Simulation summary

| Compound | Case | Functional | Remark | Result |
|---|---|---|---|---|
| hydroxylated α-cristobalite SiO₂(101) (single silanols, 4.9 OH/nm²) | C atom (bonded to 3 H and Al; one of 5 alike) of intact adsorbed Al2Me6, surface coverage 0.61 nm⁻² | r2SCAN on r2SCAN+rVV10 geometries | partly dissociated, with a bond stretched by over 18% | ground-state Bader charge of C -0.71 e; Bader atomic charge q(C) in the core-hole final state, hole charge counted -1.38 e; increase in the adsorbate's Bader electron population with the core hole (an overestimate of the charge transfer) 0.08; CLS_max − CLS_min for C 1s over like atoms (initial state) 0.52 eV |
| Si(100)-(2×1), with one H on each dimer atom | C atom (in C5H13O2Si; bonded to 2 H, C and Si) of the adsorbed product of the step Si-H* + Si(nPr)(OMe)3 → Si-Si(nPr)(OMe)2* + MeOH, coverage 0.85 per nm² | r2SCAN on r2SCAN+rVV10 geometries | the product may have lower forms | ground-state Bader charge of C -0.69 e; Bader atomic charge q(C) in the core-hole final state, hole charge counted -1.39 e; increase in the adsorbate's Bader electron population with the core hole (an overestimate of the charge transfer) 0.51 |
| clean Ru(0001) surface | C atom (in CH3; bonded to 3 H, and to 3 Ru of the surface) of reacted Hf(MeCp)2Me(OMe) (split into C13H17HfO (on Ru) and CH3 (on Ru)), surface coverage 0.63 nm⁻² | r2SCAN on r2SCAN+rVV10 geometries | other products may be lower | ground-state Bader charge of C -0.49 e; Bader atomic charge q(C) in the core-hole final state, hole charge counted -1.20 e; increase in the adsorbate's Bader electron population with the core hole (an overestimate of the charge transfer) 0.74 |
| clean Mo(110) surface | C atom (in C4O4W; bonded to O and W, and to 3 Mo of the surface; one of 3 alike) of the adsorbed product of the step W(CO)5* → W(CO)4* + CO* (earlier: W(CO)6 dissociates at its bond to CO), surface coverage 0.89 nm⁻² | r2SCAN on r2SCAN+rVV10 geometries | the product may have lower forms | ground-state Bader charge of C -0.09 e; Bader atomic charge q(C) in the core-hole final state, hole charge counted -0.65 e; increase in the adsorbate's Bader electron population with the core hole (an overestimate of the charge transfer) 1.10; CLS_max − CLS_min for C 1s over like atoms (initial state) 0.35 eV |